When Ba$_{3}$Sr$_{2}$SnS$_{6}$ [C2, No. 5] is calculated with r2SCAN (remark: doubtful), the hole mass (harmonic mean over directions) is 1.358 m_e.
When CsYSnCl6 [P312] is calculated with PBEsol (remark: doubtful), the hole mass (harmonic mean over directions) is 5.671 m_e.